Task: estimate the ωB97M-V//ωB97X-D3(BJ) result for gaseous SiMe3(NMe2) (name: (dimethylamino)trimethylsilane (DMATMS)).
Answer: ΔE_relax (cation, neutral geometry → cation geometry) -0.52 eV

Q: What does r2SCAN give for an Al-on-Ti substitution in orthorhombic TiSi (#62) (remark: not checked against measurements)?
A: The formation energy above that of the most favorable Al site, at the Ti-rich extreme where the formation energy of a native defect falls to zero is 4.75 eV, the formation energy above that of the most favorable Al site, at the Si-rich extreme where the formation energy of a native defect falls to zero is 0.00 eV and the E_f − E_f,min for Al sites at mid-range chemical potentials is 1.24 eV.